Calculated properties

## Sr3Al3NbSi2O14 (P321)
r2SCAN results
largest shear thickness coupling k2: 4.0 %
largest clamped film e31f: 0.61 C/m²
largest harvesting figure: 4.0 GPa

## BaMn(SO₄)₂ (P321, trigonal)
r²SCAN+U and HSE06 results
largest shear thickness coupling k2: 1.0 %
largest clamped film e31f: 0.19 C/m²
largest harvesting figure: 0.49 GPa

## Cd₃Te₂S (P3m1, trigonal)
r²SCAN+rVV10 and r²SCAN results
largest shear thickness coupling k2: 1.0 %
largest clamped film e31f: 0.16 C/m²
largest harvesting figure: 0.3 GPa

## Gd₃Lu₅O₁₂ (P1, triclinic)
r²SCAN and HSE06 results
largest shear thickness coupling k2: 0.0 %
largest clamped film e31f: 0.06 C/m²
largest harvesting figure: 0.03 GPa

## beta-K₂Hg₃Ge₂S₈
r²SCAN+rVV10 and r²SCAN results
largest shear thickness coupling k2: 1.3 %
largest clamped film e31f: 0.10 C/m²
largest harvesting figure: 0.12 GPa

## MgSc₂HfS₆ (R3, rhombohedral)
r2SCAN results
largest shear thickness coupling k2: 0.5 %
largest clamped film e31f: 0.28 C/m²
largest harvesting figure: 0.43 GPa

## SnGeVO₆ (P4₂nm, tetragonal)
r²SCAN+U and HSE06 results
largest shear thickness coupling k2: 0.1 %
largest clamped film e31f: 0.22 C/m²
largest harvesting figure: 0.18 GPa

## Cd3BeS4 (I-42m)
r2SCAN results
largest shear thickness coupling k2: 2.5 %
largest clamped film e31f: 0.27 C/m²
largest harvesting figure: 0.9 GPa

## Hf₃Ni₄Bi₂Sb₂ (I4̄2m, tetragonal)
r2SCAN results
largest shear thickness coupling k2: 0.0 %
largest clamped film e31f: 0.07 C/m²
largest harvesting figure: 0.02 GPa

## Ca2CoWO6 (R3)
r²SCAN+U and HSE06 results
largest shear thickness coupling k2: 17.6 %
largest clamped film e31f: 2.27 C/m²
largest harvesting figure: 10.2 GPa

## wurtz-stannite Cu₂CdSiSe₄
r2SCAN results
largest shear thickness coupling k2: 0.6 %
largest clamped film e31f: 0.21 C/m²
largest harvesting figure: 0.5 GPa

## Mg₂ZnMoN₄ (I4̄2m, tetragonal)
r2SCAN results
largest shear thickness coupling k2: 1.7 %
largest clamped film e31f: 0.40 C/m²
largest harvesting figure: 1.5 GPa

## Ba₅HfN₄F₂ (Amm2, orthorhombic)
r2SCAN results
largest shear thickness coupling k2: 13.9 %
largest clamped film e31f: 0.80 C/m²
largest harvesting figure: 4.2 GPa

## AuAl₅S₈ (F4̄3m, cubic)
r2SCAN results
largest shear thickness coupling k2: 0.3 %
largest clamped film e31f: 0.13 C/m²
largest harvesting figure: 0.17 GPa

## CoGaTeO₆ (P4₂nm, tetragonal)
r²SCAN+U results
largest shear thickness coupling k2: 0.2 %
largest clamped film e31f: 0.21 C/m²
largest harvesting figure: 0.45 GPa

## 57R-SiC
r2SCAN results
largest shear thickness coupling k2: 0.0 %
largest clamped film e31f: 0.02 C/m²
largest harvesting figure: 0 GPa